formula & system & method & remark & result \\
\hline
isolated system of one neutral helium atom and one neutral osmium atom & spin-polarized (unrestricted), lowest state found & scalar-relativistic r²SCAN & - & net number of unpaired electrons at 0.1 Å 2; net number of unpaired electrons at 0.125 Å 2; net number of unpaired electrons at 0.15 Å 2; net number of unpaired electrons at 0.2 Å 2; net number of unpaired electrons at 0.25 Å 2; net number of unpaired electrons at 0.3 Å 2 \\
isolated system of one neutral iron atom and one neutral cobalt atom & spin-polarized (unrestricted), lowest state found & scalar-relativistic MP2 & unlike r2SCAN's & net number of unpaired electrons at 0.5 Å 5; net number of unpaired electrons at 1.3 Å 1; net number of unpaired electrons at 1.4 Å 1; net number of unpaired electrons at 2 Å 5 \\
an isolated pair of neutral H and O atoms & lowest electronic state found, spin-unrestricted & scalar-relativistic r²SCAN & - & net number of unpaired electrons at 0.25 Å 1; net number of unpaired electrons at 0.3 Å 1; net number of unpaired electrons at 0.35 Å 1; net number of unpaired electrons at 0.4 Å 1; net number of unpaired electrons at 0.45 Å 1; net number of unpaired electrons at 0.5 Å 1 \\
isolated system of one neutral yttrium atom and one neutral barium atom & spin-polarized (unrestricted), lowest state found & scalar-relativistic MP2 & unlike r2SCAN's & net number of unpaired electrons at 0.7 Å 1; net number of unpaired electrons at 1.4 Å 3; net number of unpaired electrons at 1.5 Å 3; net number of unpaired electrons at 2 Å 1; net number of unpaired electrons at 2.6 Å 1 \\